First-principles data

When Ta$_{4}$Si$_{3}$ (space group #139) is calculated with DFT (r2SCAN), the calculated bandgap is 0.00 eV.

When Sc5Sb4S (space group I4/mmm) is calculated with hybrid DFT (HSE06), the calculated bandgap is 0.00 eV.

We ran hybrid DFT (HSE06) on a (010) slab of La$_{8}$CuSn$_{2}$ (space group #2) (12.9 Å film) and found that its calculated bandgap is 0.00 eV.

We ran HSEsol on a (110) slab of Rb$_{2}$VF$_{2}$Cl$_{4}$ (space group #12) (5.6 Å film) and found that its calculated bandgap is 3.07 eV.